DFT results

Q: What does RPBE give for an ordered substitutional alloy with B occupying 1/8 of the In sites in indium phosphide (InP) in #216 (neutral In7BP8 cell of symmetry F-43m, in shear on (111) along [11-2], other stresses relaxed) (remark: not checked against measurements; earlier instabilities weren't tested)?
A: The change in the ideal shear strength from the pure host's is -12.3 %.